At the r2SCAN level, ordered Ba0.5Ca0.5Pb2 (Pnma) shows a mean distance from Ca to its 9 nearest neighbours of 3.495 Å.